Crystal & Space group & System & Theory & Remark & Result \\
\hline
Sn$_{2}$HfS$_{4}$Se$_{2}$ & C2/m, no. 12 & isolated sheet, 3 monolayers & HSE06+D3(BJ) & - & calculated band gap 1.26 eV \\
NiCs$_{2}$Br$_{5}$ & I4mm, no. 107 & - & DFT (PBEsol) & - & shear modulus (Hill average) 5.48 GPa; Young's modulus (Hill average) 14.11 GPa; elastic constant C11 16.43 GPa; elastic constant C12 6.81 GPa; elastic constant C13 9.09 GPa; elastic constant C33 16.68 GPa \\
CdCN$_{2}$(10-10) surface & R-3m, no. 166 & 6.1 Å slab & hybrid DFT (HSE06) & - & ionization potential 5.89 eV \\
SnSb2Te4 & R-3m & I substituting for Te (3-fold site), 1 in 16 & r²SCAN+rVV10 & - & substitution energy 0.16 eV \\
La2ScAg & P4mm & - & DFT (r2SCAN) & - & lattice constant a 3.591 Å; lattice constant c 8.906 Å \\
MoAl$_{2}$O$_{6}$ & P4$_{2}$/mnm, no. 136 & - & LAK & - & electron effective mass 1.08 m_e \\
V6MoAl & Pm-3 & neutral Mo vacancy, 32-atom cell, from the pure elements & optB86b-vdW & doubtful: it includes the strain energy of another functional's geometry & formation energy 3.08 eV \\
Ni$_{4}$Pd$_{2}$Co & R3m, no. 160 & - & SevenNet-l3i5 (machine-learned potential) & - & elastic constant C44 63.05 GPa; Poisson's ratio (Hill average) 0.341; longitudinal speed of sound in a polycrystal 5.393 km/s; transverse speed of sound in a polycrystal 2.651 km/s; elastic Debye temperature 384.3 K \\
HfTiGe2O8 & Pm & N substituting for O (site 7 of 8), 1 in 32 & hybrid DFT (HSE06) & - & lattice constant a 4.553 Å; lattice constant b 2.987 Å; lattice constant c 9.171 Å; mean distance from the doped site to its 3 nearest neighbours 2.029 Å; change in volume per atom 0.583 % \\
HfSb2 & P4/nmm & - & BLYP & doubtful & density of states within about 0.4 eV of the Fermi level 0.355 states/eV per atom \\
K2FeGeTe4 & I-42m & neutral Fe vacancy, 32-atom cell, from the pure elements & DFT (PBEsol) & - & formation energy 0.45 eV \\
Mo$_{3}$NbS$_{4}$Se$_{4}$ & P-6m2, no. 187 & substitutional Sb impurity at the Mo site (next to 3 S and 3 Se), dopant: Sb, 8.33% & HSE06+D3(BJ) & - & density of states within about 0.4 eV of the Fermi level 0.219 states/eV per atom \\
SrP$_{4}$ & P-1, no. 2 & substitutional K impurity at the Sr site, 1 of 6 replaced & PET-MAD-S 1.6 (machine-learned potential) & - & substitution energy 1.84 eV \\
ZrBrCl & P2$_{1}$/m, no. 11 & - & HSE06+D3 & - & lattice constant a 6.349 Å; lattice constant b 3.379 Å; lattice constant c 6.814 Å; density 4.697 g/cm³; mean distance to the nearest neighbour 2.650 Å; β of the conventional cell 92.37 ° \\
Zr$_{5}$BSn$_{3}$ & P6$_{3}$/mcm, no. 193 & substitutional Bi impurity at the Sn site, 1 of 12 replaced & r²SCAN+SOC & doubtful: it includes the strain energy of another functional's geometry & substitution energy 0.40 eV \\
Ti5Sb3 & I4/mcm & (101) surface, 4.8 Å film & DFT (LDA) & doubtful: it includes the strain energy of another functional's geometry & surface energy 1.22 J/m2 \\
Mg5LaY2 & I4/mmm & (100) surface, 13.2 Å film & hybrid DFT (HSE06) & - & work function 3.47 eV \\
CaZnGe & P-6m2 & (11-20) surface, 8.4 Å film & DFT (PBEsol) & - & density of states within about 0.2 eV of the Fermi level 0.217 states/eV per atom \\
Ta3W2Ru & P4/mmm & (110) surface, 9.0 Å film & r²SCAN+SOC & - & work function 4.72 eV \\
Sn$_{12}$SrNa$_{10}$ & I-43m, no. 217 & substitutional Mg impurity at the Na site (4-fold site), 1 of 20 replaced & DFT (r2SCAN) & - & lattice constant a 11.22 Å; mean distance from the doped site to its 4 nearest neighbours 3.011 Å; change in volume per atom -1.115 % \\
CuPdYLa(110) surface & F-43m, no. 216 & 7.5 Å slab & HSEsol+SOC & doubtful & density of states within about 0.2 eV of the Fermi level 0.618 states/eV per atom \\
VZnO$_{3}$(001) surface & P-1, no. 2 & 10.0 Å slab & hybrid DFT (HSE06) & - & mean distance to the nearest neighbour 1.803 Å; distance between the film's outermost nuclei 8.727 Å; shortest distance between two atoms 1.656 Å \\
RaO(110) surface & Fm-3m, no. 225 & 22.1 Å slab & DFT (r2SCAN) & - & calculated smallest direct gap 1.834 eV \\
orthorhombic Ta$_{3}$N$_{5}$ & - & - & hybrid DFT (HSE06) & - & calculated widest gap near the Fermi level 2.261 eV; calculated gap between filled and empty levels 2.261 eV \\